Simulation summary

At the DFT-r2SCAN level, tetragonal HfZn2Sn in P4/mmm shows an average Bader charge of Hf of 1.26 e, an average Bader charge of Zn of -0.33 e and an average Bader charge of Sn of -0.60 e.

According to r2SCAN+U, triclinic MnAlW2O8 in P-1 has an average Bader charge of Mn of 1.62 e, an average Bader charge of Al of 2.60 e, an average Bader charge of W of 3.02 e and an average Bader charge of O of -1.28 e.

According to DFT-r2SCAN, Ti3VAl2 in Cmmm has an average Bader charge of Ti of 0.79 e, an average Bader charge of V of -0.46 e and an average Bader charge of Al of -0.95 e.

According to DFT-r2SCAN, InZrS2 in P-3m1 has an average Bader charge of In of 0.46 e, an average Bader charge of Zr of 2.03 e and an average Bader charge of S of -1.24 e.